Simulation summary

At the Stillinger-Weber (force field) level, cubic ordered ZnS₀.₂₅Se₀.₇₅ (space group P4̄3m) shows a volume of 22.1 Å³ per atom. At the GAM level, A15 V₃Sb shows a formation energy of -0.34 eV per atom.